DFT results

Formula & System & Method & Remark & ¹¹⁵In NMR quadrupolar coupling parameter C_Q [MHz] & EFG asymmetry parameter η \\
\hline
amorphous InGaZnO4 of low density (5.24 g/cm³) & In atom (bonded to 6 O; to 5 O without the defect; 2.60 Å from the defect) at interstitial H (charge +1; as a hydroxyl; nearest metals Ga at 2.3 Å, Zn at 2.6 Å, In at 2.6 Å, Zn at 3.1 Å and Zn at 3.4 Å) & r2SCAN meta-GGA & such values missed their lab check, which had only other elements; a learned potential made the glass; the sign means little, as η is near 1 & -218 & 0.92 \\